Crystal	Space group	System	Method	Remark	Hole mass (harmonic mean over directions) [m_e]
CsRbSe	P4/nmm	1 + 1 superlattice	revPBE+D3(BJ)	doubtful	2.512